DFT results

| Formula | Space group | System | Method | Result |
|---|---|---|---|---|
| Ti8N7 | Fm-3m | - | DFT-r2SCAN | V/N 10 Å3/atom |
| LiZr2O2 | R-3m | (01-18) surface | DFT-r2SCAN | work function Φ 3.0 eV |
| Co2LaAsN | Cmcm | - | DFT-r2SCAN | formation enthalpy -0.7 eV atom⁻¹ |
| WScBa2O5N | I4mm | - | DFT-r2SCAN | magnetic moment 0.0 μB per atom |